DFT results

| Formula | Case | Theory | Remark | Electric quadrupole interaction constant C_Q(⁶⁷Zn) [MHz] |
|---|---|---|---|---|
| amorphous In-Zn mixed oxide with a molar In-to-Zn ratio of 2:1 | Zn atom (bonded to 4 O at 1.96 to 2.09 Å), quenched sample no. 6, free of defects | LAK on r2SCAN geometries | such values missed their lab check; a learned potential made the glass; the sign means little, as η is near 1 | -12.9 |